First-principles data

crystal, system, theory, remark, shortest Hf–O bond [Å], maximum Hf–O bond length [Å], Hf–C bond length to the adsorbate [Å]
"HfO2(-111) (monoclinic, hydroxylated, 2.3 terminal OH + 2.3 bridging OH + 2.3 H2O per nm²)", "surface Hf atom (bonded to 6 O, and to C of the adsorbate; 2.0 Å below the adsorbate-free surface's top heavy atom) beside intact adsorbed hexafluoroacetylacetone (enol), coverage 0.76 per nm²", r2SCAN+rVV10, "at best metastable, as a reacted form is lower; a bond of the surface opens", 2.04, 2.20, 2.57